Simulation summary

Formula; Space group; Case; Functional; Remark; Result
Fe2Sb2SeS; P-1; -; hybrid DFT (HSE06); -; volume per atom 16.8 Å³/atom
monoclinic LaSe2 (lanthanum diselenide); P21/c; (001) facet, 8.4 Å film; DFT (LDA); doubtful: it includes the strain energy of another functional's geometry; γ_surf 0.84 J/m²
tetragonal ordered Sr0.25Ca0.75ZrO3; P-42m; -; MACE-MPA-0+D3(BJ) (machine-learned potential); doubtful: the cell and its end members may not have kept one structure; formation energy referenced to the I4/mcm phases of SrZrO3 and CaZrO3 1.109 meV/atom
orthorhombic calcium vanadium oxide (Ca2VO4); Pbam; (010) facet, 13.7 Å film; LDA+U; -; largest atomic spin magnetic moment 1.024 Bohr magnetons
tetragonal lanthanum rhodium phosphide (LaRh2P2); P4/nmm; (100) facet, 10.4 Å film; DFT (PBEsol); -; near-Fermi-level density of states (DOS, window half-width ≈ 0.2 eV) 0.482 states/eV per atom
hexagonal intermetallic Hf3PdNi2Al3; P-62m; Co_Ni center, 16.7% Co; DFT (r2SCAN); -; near-Fermi-level density of states (DOS, window half-width ≈ 0.4 eV) 0.397 states/eV per atom
monoclinic Ba4Ca2FeRuSe12; C2/m; -; DFT (PBEsol); -; largest atomic spin magnetic moment 2.940 Bohr magnetons
CsCl-type TmCd (110) surface; -; 5.2 Å film; DFT (LDA); doubtful: it includes the strain energy of another functional's geometry; γ_surf 0.92 J/m²
tetragonal intermetallic WCr2 (001) surface; I4/mmm; 13.2 Å film; SCAN+rVV10; doubtful; vacuum work function 3.91 eV
orthorhombic intermetallic RuCo3Ni3Zn; Fmm2; -; SCAN+rVV10; doubtful: it includes the strain energy of another functional's geometry; E_f 0.04 eV/atom
rhombohedral cadmium zinc sulfide (Cd2Zn5S7); R3m; P_S center (site 5 of 7), 1 in 21; DFT (PBEsol); -; energy of substitution 2.45 eV
cubic Ni2SiO4 (dinickel orthosilicate); Fd-3m; -; DFT (PBEsol); -; magnetic moment per atom 0.57 μB per atom
tetragonal Mg2Rh5B2Ge; P4/mbm; Ga_Ge center, 1 in 4; optB88-vdW; -; near-Fermi-level density of states (DOS, window half-width ≈ 0.4 eV) 0.243 states/eV per atom
tetragonal strontium magnesium gold silicide (Sr2MgAu4Si3); P-4m2; Ge_Si center (4-fold site), 1 in 12; BEEF-vdW; -; near-Fermi-level density of states (DOS, window half-width ≈ 0.4 eV) 0.391 states/eV per atom
intermetallic NbPd8; -; (100)-oriented film, about 8 Å thick ({110} on the underlying cubic axes), with Ag for the outermost Pd; hybrid DFT (HSE06); -; near-Fermi-level density of states (DOS, window half-width ≈ 0.2 eV) 0.326 states/eV per atom
cubic titanium ruthenium iron germanide (TiRuFeGe); F-43m; Si_Ge center, 1 in 8; DD-r2SCANH; -; "calculated max. energy gap near EF 0.691 eV; calculated E_gap (HOMO-LUMO) 0.691 eV"